First-principles data

- CeMnTeO6 (space group P-31c): r2SCAN+U volume 13.1 Å³/atom
- ThIr2Ge2 (space group P4/nmm): Eliashberg theory (on r2SCAN's linear response, with PBEsol's spin-orbit correction) Sommerfeld coefficient γ in r2SCAN, with any correction for spin-orbit coupling 9.12 mJ/(mol K²), superconducting temperature by anisotropic Eliashberg theory in r2SCAN, with any correction for spin-orbit coupling 2.7 K, electron-phonon coupling λ 0.65, superconducting temperature by isotropic Eliashberg theory 2.4 K, spread of the superconducting gap over the Fermi surface in r2SCAN, with any correction for spin-orbit coupling 36 %, London penetration depth without defects in r2SCAN, with any correction for spin-orbit coupling 81 nm